First-principles data

Formula, Case, Method, Remark, Result
defect complex of an oxygen vacancy and an added hydrogen atom near the a-SiO2/a-InGaZnO4 heterointerface (model 2), 1.7 Å into the a-SiO2 from interface 1, r²SCAN, one site in one model; includes a wider rearrangement of the stack; the passivant doesn't stay bonded at the defect; an unsure charge correction; not checked against measurements, "reaction energy for defect passivation using H2 molecules as source or sink of atoms, Fermi level at the middle of the amorphous InGaZnO4 band gap (exothermic negative) -2.21 eV"
"O-deficient site (V_O) with 2 H added, close to the a-HfO2/a-In2O3 interface", 0.6 Å into the a-In2O3 from interface 1, r²SCAN, one site in one model; a lower structure may be missing; the passivant doesn't stay bonded at the defect; includes a wider rearrangement of the stack; not checked against measurements, "reaction energy for defect passivation using H2 molecules as source or sink of atoms, Fermi level at the middle of the amorphous In2O3 band gap (exothermic negative) -4.73 eV"
an O vacancy with added H near the interface of amorphous HfO2 on amorphous InGa3Zn2O8, 2.5 Å into the amorphous InGa3Zn2O8 from interface 1, HSE, one site in one model; includes a wider rearrangement of the stack; a lower structure may be missing; the passivant doesn't stay bonded at the defect; not checked against measurements, "reaction energy for defect passivation using H2 molecules as source or sink of atoms, Fermi level at the middle of the amorphous InGa3Zn2O8 band gap (exothermic negative) -2.28 eV"
tin substituting for gallium together with added hydrogen near the amorphous Al2O3/amorphous InGa3Zn2O8 interface, 6.3 Å into the a-InGa3Zn2O8 from interface 1, HSE, one site in one model; includes a wider rearrangement of the stack; its depth differs with its charge; not checked against measurements, "reaction energy for defect passivation using H2 molecules as source or sink of atoms, Fermi level at the middle of the amorphous InGa3Zn2O8 band gap (exothermic negative) -2.02 eV"
V_O–H complex near the a-Al2O3/bixbyite In2O3(001) interface, at a depth of 2.4 Å from interface 1 in bixbyite In2O3, r²SCAN, one site in one model; the passivant doesn't stay bonded at the defect; its depth differs with its charge; not checked against measurements, "passivation reaction energy with respect to H2 molecules, with the Fermi level at midgap of bixbyite In2O3 (negative = exothermic) -1.09 eV"
O vacancy with added H near the amorphous Al2O3/amorphous InGaZnO4 interface, 1.5 Å into the a-InGaZnO4 from interface 1, HSE, one site in one model; a nearby site is lower; a lower state of another sort isn't counted; a lower structure may be missing; the passivant doesn't stay bonded at the defect; not checked against measurements, "reaction energy for defect passivation using H2 molecules as source or sink of atoms, Fermi level at the middle of the amorphous InGaZnO4 band gap (exothermic negative) -2.05 eV"
Si dangling bond (backed by three Si) with added H near the interface of HfO2/SiO2 on Si(001) (model 2), "0.8 Å deep in Si, interface 1, top SiO2/Si(001) interface", HISS, one site in one model; a lower structure may be missing; the same calculation in HSE06 missed its lab check, "energy change on passivation, with atoms exchanged with H2 molecules and the Fermi level at the centre of the silicon band gap (negative if energy is released) -1.24 eV"
SiO2/Si0.75Ge0.25(110) interface with the Si0.75Ge0.25 strained to Si, "Si dangling bond (backed by three Si, a centre of the Pb family) with added H near the interface, within Si0.75Ge0.25, 0.8 Å from interface no. 2", HISS, one site in one model; a lower structure may be missing; the same calculation in HSE06 missed its lab check, "passivation energy referenced to molecular H2 (negative = exothermic, EF at mid-gap of Si0.75Ge0.25) -1.16 eV"
an O dangling bond (backed by three Hf) with added H near the interface of amorphous HfO2 on monolayer MoS2, 2.0 Å into the amorphous HfO2 from interface 1, HISS, one site in one model; a lower structure may be missing; not checked against measurements, passivation reaction energy (negative if exothermic) exchanging atoms with H2 molecules (Fermi level at mid-gap of monolayer MoS2) -1.80 eV
"threefold-coordinated Ge defect (bonded to three Ge) to which H is added, near the interface of Al2O3 on (001)-oriented Ge", "in the germanium layer, 0.5 Å away from interface 2 with Al2O3, bottom (001) face", r²SCAN, one site in one model; a lower structure may be missing; not checked against measurements, "energy change on passivation, with atoms exchanged with H2 molecules and the Fermi level at the centre of the germanium band gap (negative if energy is released) -0.41 eV"
Si dangling bond (backed by three N) with added H near the interface of SiO2 on Si3N4 (model 2), 5.4 Å into the a-Si3N4 from interface 1, HISS, one site in one model; the defect moves or rebonds away from this site; a lower structure may be missing; not checked against measurements, "reaction energy for defect passivation using H2 molecules as source or sink of atoms, Fermi level at the middle of the amorphous Si3N4 band gap (exothermic negative) -0.69 eV"
N vacancy with added 2 H near the interface of Si3N4 on Si(001), 0.1 Å from interface 1 on the Si side, HSE, one site in one model; not checked against measurements, "energy change on passivation, with atoms exchanged with H2 molecules and the Fermi level at the centre of the silicon band gap (negative if energy is released) -1.57 eV"
P occupying a lattice site of Si with additional H near the interface between a film of SiO2 and its Si(001) substrate, 3.7 Å from interface 1 on the Si side, HSE, one site in one model; not checked against measurements, "energy change on passivation, with atoms exchanged with H2 molecules and the Fermi level at the centre of the silicon band gap (negative if energy is released) 0.90 eV"
Al on In's site with added H near the interface of amorphous HfO2 on amorphous In3GaZn2O8, 3.3 Å into the amorphous In3GaZn2O8 from interface 1, HSE, one site in one model; not checked against measurements, "reaction energy for defect passivation using H2 molecules as source or sink of atoms, Fermi level at the middle of the amorphous In3GaZn2O8 band gap (exothermic negative) -1.48 eV"
a Si dangling bond (backed by three O) with added H near the interface of SiO2 on the polar faces of 4H-SiC, "4.6 Å into the amorphous SiO2 from interface 1, the Si face, (0001), of 4H-SiC against SiO2", HSE, one site in one model; a lower structure may be missing; this method missed its lab check, "ΔE_rxn of passivation by atom exchange with molecular H2 (< 0 if exothermic, mid-gap Fermi level in 4H-SiC) -1.48 eV"
O vacancy with added H near the amorphous Al2O3/amorphous In3GaZn2O8 interface, 6.7 Å into the a-In3GaZn2O8 from interface 2, HSE, one site in one model; the defect moves or rebonds away from this site; a lower structure may be missing; the passivant doesn't stay bonded at the defect; includes a wider rearrangement of the stack; not checked against measurements, "reaction energy for defect passivation using H2 molecules as source or sink of atoms, Fermi level at the middle of the amorphous In3GaZn2O8 band gap (exothermic negative) -1.50 eV"
an N dangling bond (backed by three Ga) with added H near the interface of SiO2 on the polar faces of Al0.25Ga0.75N, "1.1 Å into the Al0.25Ga0.75N from interface 2, the N face, (000-1), of Al0.25Ga0.75N against SiO2", HISS, one site in one model; a lower structure may be missing; not checked against measurements, "passivation energy referenced to molecular H2 (negative = exothermic, EF at mid-gap of Al0.25Ga0.75N) -2.41 eV"
O vacancy with added H near the amorphous HfO2/amorphous InGaZnO4 interface, 2.4 Å into the a-InGaZnO4 from interface 1, r²SCAN, one site in one model; includes a wider rearrangement of the stack; a lower structure may be missing; the passivant doesn't stay bonded at the defect; its depth differs with its charge; not checked against measurements, "reaction energy for defect passivation using H2 molecules as source or sink of atoms, Fermi level at the middle of the amorphous InGaZnO4 band gap (exothermic negative) -1.86 eV"
N dangling bond (backed by three Al) with added H near the interface of Al2O3 on Al0.25Ga0.75N(0001), "1.3 Å from the Al2O3/N-face Al0.25Ga0.75N(000-1) interface (interface 2), on the Al0.25Ga0.75N side", r²SCAN, one site in one model; a lower structure may be missing; not checked against measurements, "passivation energy referenced to molecular H2 (negative = exothermic, EF at mid-gap of Al0.25Ga0.75N) -1.98 eV"
"complex of H with a Si dangling bond (back-bond atoms: Ge, O, Si) near the interface of HfO2/SiO2 on Si0.5Ge0.5(001) held at the in-plane lattice constant of Si", "0.4 Å into the Si0.5Ge0.5 from interface 4, lower (001) face of Si0.5Ge0.5 against SiO2", r²SCAN, one site in one model; a lower structure may be missing; the same calculation in HSE06 missed its lab check, "passivation energy referenced to molecular H2 (negative = exothermic, EF at mid-gap of Si0.5Ge0.5) -1.32 eV"
titanium substituting for zinc together with added hydrogen near the amorphous Al2O3/amorphous InGaZn4O7 interface, 2.3 Å into the a-InGaZn4O7 from interface 1, HISS, one site in one model; includes a wider rearrangement of the stack; not checked against measurements, "reaction energy for defect passivation using H2 molecules as source or sink of atoms, Fermi level at the middle of the amorphous InGaZn4O7 band gap (exothermic negative) -1.18 eV"
"O-deficient site (V_O) with 2 H added, close to the a-HfO2/a-InGaZn4O7 interface", 2.7 Å into the a-InGaZn4O7 from interface 1, HSE, one site in one model; includes a wider rearrangement of the stack; a lower structure may be missing; the passivant doesn't stay bonded at the defect; not checked against measurements, "reaction energy for defect passivation using H2 molecules as source or sink of atoms, Fermi level at the middle of the amorphous InGaZn4O7 band gap (exothermic negative) -3.67 eV"
Si dangling bond (backed by two Ge and one Si) with added H near the interface of HfO2/SiO2 on Si0.75Ge0.25(001) strained to Si, "0.6 Å into the Si0.75Ge0.25 from interface 4, lower (001) face of Si0.75Ge0.25 against SiO2", HSE, one site in one model; a lower structure may be missing; this method missed its lab check, "passivation energy referenced to molecular H2 (negative = exothermic, EF at mid-gap of Si0.75Ge0.25) -1.05 eV"
a Ge dangling bond (backed by two Ge and one Si) with added H near the interface of SiO2 on relaxed Si0.25Ge0.75(001), 0.5 Å into the Si0.25Ge0.75 from interface 2, HISS, one site in one model; a lower structure may be missing; the same calculation in HSE06 missed its lab check, "passivation energy referenced to molecular H2 (negative = exothermic, EF at mid-gap of Si0.25Ge0.75) -1.00 eV"